Compound & Symmetry & System & Theory & Electron affinity χ [eV] \\
\hline
hexagonal neptunium(III) chloride (0001) surface & P6$_3$/m & 4.2 Å thick film & PBEsol & 4.53 \\
Ge & P42/mnm & (110) surface, 9.2 Å film, hydrogen-capped & PBEsol & 3.71 \\
trigonal Na$_6$OTe$_2$ (10$\bar{1}$0) surface & P$\bar{3}$m1 & 5.9 Å thick film & PBEsol & 3.71 \\
hexagonal Sc$_2$GeTe (11$\bar{2}$0) surface & P6$_3$/mmc & 4.0 Å thick film & r²SCAN+rVV10 & 4.48 \\